DFT results

Within RPBE, ZrTi3Si8 in C222 (+0.5% biaxial strain in the (001) plane) is found to have a density of states within about 0.4 eV of the Fermi energy of 0.361 states/eV per atom.